DFT results

r2SCAN + dilute-defect thermodynamics run on HfAl intermetallic [Cmcm, no. 63], 0.2 at.% excess Hf (remark: this method missed its lab check on diffusion in compounds) finished: effective activation energy for diffusion via Al interstitials along the b axis at 300 °C (formation + migration) = 5.57 eV
DD-PBE0 run on interstitial H in amorphous In-Ga-Zn oxide (In:Ga:Zn = 2:1:1), 171-atom sample no. 1, Fermi level at the conduction band minimum, against ½H2 (remark: a learned potential made the glass; not checked against measurements) finished: formation energy E^f[X^q] of the lowest-energy site, q = +1 = -0.74 eV, formation energy at the most stable site in charge state -1 (hydride only at charge -1) = 0.35 eV
transition-state theory on optB88-vdW//r2SCAN+rVV10 (no better than guessing on published processes) run on bare Cu(111) vs. a-HfO2 (6.7 OH/nm²), initial uptake of (cyclopentadienyl)tris(dimethylamido)hafnium with no inhibitor, precursor at 10 Pa (remark: r2SCAN+rVV10 missed its lab check on sticking probabilities; first steps on ideal surfaces, not a film's selectivity; one patch of a glass that a learned potential made; this approach missed its lab check on selectivity; uptake on Cu(111) may be too high) finished: log10 of the uptake rate ratio of Cu(111) to HfO2 at 150 °C = -0.1, log10 of the uptake rate ratio of Cu(111) to HfO2 at 250 °C = -0.8, log10 of the uptake rate ratio of Cu(111) to HfO2 at 350 °C = -1.6
LC-ωPBE-D3(BJ)/SMD//B3LYP-D4 run on H2SO4-induced splitting of Sn(OH)3-OSn(OH)3 (SnO2 model cluster) at its Sn–O bond under aqueous conditions, 3 further explicit waters, etchant at 1 mol/L, its parts already together, a path on which the metal first binds the new group (remark: this method missed its lab check; the metal has fewer neighbors than in many solids, so may react far more easily than its film; the metal may hold too few waters; ωB97M-V's barriers on metals are below measured ones; forms with a further bridge, which can be much lower, were left out) finished: free energy of activation ΔG_act (25 °C, max. rise from reactants or any prior minimum) = 53.5 kJ mol⁻¹, log10 of the Eyring rate constant per bond (s⁻¹) at 25 °C and 1 M preassociated etchant = 3.4
HSE06 ΔSCF on r2SCAN+rVV10 geometries run on hydroxyl-terminated MgO(111) with 13.1 bridging OH groups per square nanometer, Cl atom (bonded to Si; one of 2 alike) of intact adsorbed SiCl4, coverage 1.09 per nm² (remark: its lab check passed, but had no case like this; a bond of the surface opens) finished: Cl 2p3/2 core-electron binding energy (CEBE) from the adsorbate-free substrate's vacuum level on a scale anchored to one measured line = 202.24 eV
transition-state theory on optB88-vdW//r2SCAN+rVV10 run on bare (110) face of tungsten, reaction CoCp2 → C10H9Co* + H* (by C-H scission; CoCp2 = bis(cyclopentadienyl)cobalt), 1.13 nm² cell, gas at 10 Pa (remark: r2SCAN+rVV10 missed its lab check on sticking probabilities) finished: decadic logarithm of the reaction probability per incident molecule at 250 °C = 0.0
rev-vdW-DF2 run on interstitial Ti inside the layer in free-standing monolayer 2H-MoS2 (remark: the same atoms are lower as another defect; not checked against measurements) finished: binding energy of the free neutral atom to the sheet (positive if bound) = 1.82 eV
r2SCAN+rVV10 run on H-free amorphous silicon oxycarbide with 9 at.% C (Si42C10O64 model), one HF molecule, at one cell's bottleneck, in a ring of 10 Si, 1 C and 9 O atoms, centred 2.41 Å from the nearest atom of the undisturbed glass, closest contact H to O 1.63 Å (remark: not checked against measurements; the glass is a bond-switching model; for the intact gas, which may also react with the glass; one of the path's saddles is unconfirmed, so the barrier may be too low) finished: gas permeation barrier, taken as the maximum insertion energy along the easiest path through the glass with respect to the free gas = -0.21 eV, diffusion barrier (highest point on the lowest-barrier path through the glass, relative to the lowest-energy site) = 0.38 eV, zero-point contribution to the permeation barrier = 0.08 eV
harmonic transition-state theory on optB88-vdW//rev-vdW-DF2 run on the reaction Ti(CH3)2Cp2* → Ti(cyclo[CCHCHCHCH])(CH3)2(Cp)* + H* on Si-terminated C49-TiSi2(021) (axes a < c < b) (remark: the same calculation in rev-vdW-DF2 missed its lab check on barriers; the barrier may be far too high, as the path may not begin at the reactant's lowest pose) finished: log10 of the rate constant of the forward reaction in s⁻¹ at 200 °C = -0.8, log10 of the rate constant of the forward reaction in s⁻¹ at 300 °C = 1.7, log10 of the rate constant of the forward reaction in s⁻¹ at 400 °C = 3.5, common logarithm of the rate constant of the back reaction in s⁻¹ per site, at 300 °C and unit coverages = -0.9, log10 of the reactive sticking probability at 300 °C = -5.5
PBE0-D3(BJ) run on gaseous Sn(CH2SiMe3)Cl3 finished: molecular dipole moment = 4.22 D, HOMO energy level = -8.52 eV, calculated frontier orbital energy gap = 6.58 eV, E_ZPVE = 371.8 kJ mol⁻¹, standard absolute molar entropy, 298 K = 536 J/(mol K), harmonic ν̃ of the most intense IR band = 859 cm⁻¹
ωB97X-D3(BJ) run on gaseous BMe(NMe2)2⁺, doublet, cation of: bis(dimethylamino)(methyl)borane finished: boron–carbon distance (centre to ligand) = 1.575 angstrom, minimum center–ligand bond length r(B–N) = 1.376 angstrom, largest B–N separation between centre and ligand = 1.531 angstrom, smallest C–B–N bond angle = 114 deg, max. bond angle C-B-N = 128 deg, N–B–N angle = 117 deg
optB88-vdW//rev-vdW-DF2 run on reaction Mo(C6H6)2* + O* → Mo(C6H6)* + cyclo[CH(O)CHCHCHCHCH]* on Mo(110) (remark: this method puts whole depositions too far uphill) finished: reaction energy at infinite separation of the adsorbed species = -1.39 eV
CCSD(T)//ωB97X-D3(BJ) run on Bi + OH dissociation channel of the isolated Bi(OH) molecule (remark: not checked against measurements) finished: bond dissociation energy (BDE) at 0 K = 2.67 eV
r2SCAN on r2SCAN+rVV10 geometries run on Ir(111), with a quarter layer of O in fcc hollows (2×2), C atom (bonded to H, 2 C and Ru, and to Ir of the surface) of intact adsorbed RuCp2, coverage 0.98 per nm² (remark: partly dissociated, with a bond stretched by over 18%) finished: ground-state Bader charge of C = -0.15 e, final-state Bader charge of C, including the core-hole charge = -1.02 e, change in adsorbate Bader electron population from the ground state to the core-hole state (overestimates electron transfer) = 0.65
HSE06 on r2SCAN+rVV10 geometries run on a free-standing (112) film of 8 cation layers cut from tetragonal (P42/nmc) HfO2, indexed on a 3.6 × 3.6 × 5.2 Å cell, bare (remark: not checked against measurements) finished: ΔE_bulk of the parent phase relative to the m-phase (P21/c) = 154.7 meV per cation
ωB97M-V//r2SCAN+rVV10 run on sixfold-coordinated site on GaF3(01-12), reaction GaCl* + F* + SiCl4(g) → GaCl2* + SiFCl3(g) at a top Ga atom (originally bonded to 6 F), 2.01 nm² cell (remark: not checked against measurements; a state may be metastable) finished: energy change on ligand uptake = -0.33 eV
PBE0-D3(BJ)//ωB97X-D3(BJ) run on gaseous Ru(C2H4)(CO), name: carbonyl(ethylene)ruthenium (remark: not checked against measurements; a ground state's spin is unsure) finished: ionization energy without geometry relaxation = 7.01 eV, IP_ad = 6.92 eV, vertical electron affinity = 0.67 eV, adiabatic electron affinity (EA_a) = 1.13 eV
DFT (r2SCAN) run on low-density non-crystalline InGaZnO4 (mass density 5.53 g/cm³), O atom (neighbours Ga at 1.92 Å (which has 3 O), Zn at 1.99 Å (4 O), Zn at 2.13 Å (4 O), In at 2.25 Å (4 O); 2.93 Å from the defect) at an O vacancy holding one H (charge 0; as H on metal; the missing O was bonded to 2 In and 1 Ga; nearest metals Ga at 1.7 Å, In at 2.6 Å, Ga at 2.9 Å, Zn at 3.2 Å and Ga at 3.5 Å) (remark: a learned potential made the glass; it may ionize in a larger cell; this form is never the stable one in HSE06) finished: N_s↑ − N_s↓ in the atom's PAW sphere = 0.011 electrons, p-orbital spin population in the atom's PAW sphere = 0.052 electrons
binary-encounter-Bethe (BEB) theory on Hartree-Fock orbitals with an ωB97M-V threshold run on gaseous Al(SiMe3)Cl, name: chloro(trimethylsilyl)aluminium (remark: not checked against measurements) finished: total electron impact ionisation cross-section at 8 eV = 0.323 Å², total electron impact ionisation cross-section at 10 eV = 0.857 Å², total electron impact ionisation cross-section at 12 eV = 1.56 Å², total electron impact ionisation cross-section at 15 eV = 3.63 Å², total electron impact ionisation cross-section at 20 eV = 8.21 Å², total electron impact ionisation cross-section at 30 eV = 14.1 Å²
RPBE run on Ir(111)/Si-terminated 3C-SiC(111) coincidence interface containing N, one solute atom per 0.77 nm², matched at 4:3 surface cells, rotated by 30°, SiC strained by 1.9% and 1.9% (remark: the same calculation in r2SCAN missed its lab check; an idealized interface, with no sites tried inside the SiC; the conductor would break within itself first) finished: Rice-Wang embrittlement energy per solute atom, signed negative for embrittlers and positive for cohesion enhancers, solute ending up on the Ir fracture surface = -1.46 eV
PBEsol ΔSCF on r2SCAN+rVV10 geometries run on α-cristobalite SiO2(101) with 4.9 Q³ silanols/nm², O atom (in a molecule with no bond to the surface; bonded to S) of intact adsorbed MeSO3H, coverage 0.61 per nm² (remark: its lab check passed, but had no case like this) finished: O 1s core-electron binding energy (CEBE) from the adsorbate-free substrate's vacuum level on a scale anchored to one measured line = 537.85 eV, XPS chemical shift of O 1s from the substrate component = -0.09 eV
HSE06//r2SCAN+rVV10 run on a single Ir adatom on 4H-SiC(0001), with one H on each top Si atom (remark: the same calculation in r2SCAN+rVV10 missed its lab check on barriers; the adatom is metastable, as it's lower once it enters or rearranges the surface; it may sink or react before it hops; it has partly or wholly broken a bond of the surface) finished: lowest hopping diffusion barrier = 0.205 eV
r2SCAN-D4/SMD//B3LYP-D4 with 12 explicit outer waters run on the aqueous equilibrium [AuBr(H2O)3]²⁺ + Br⁻ ⇌ [AuBr2(H2O)2]⁺ + H2O (remark: the same calculation in ωB97M-V/SMD missed its lab check; the method's mean absolute error on like measurements is 1.9 log units) finished: log10 of the stability constant at 25 °C = 6.6
scalar-relativistic Hartree-Fock run on an isolated pair of neutral Si and Bi atoms, lowest electronic state found, relative to the separate atoms (remark: not checked against measurements) finished: interaction energy at a separation of 0.6 Å = 988.2 eV, interaction energy at a separation of 0.7 Å = 601.8 eV, interaction energy at a separation of 0.8 Å = 371.3 eV, interaction energy at a separation of 0.9 Å = 231.9 eV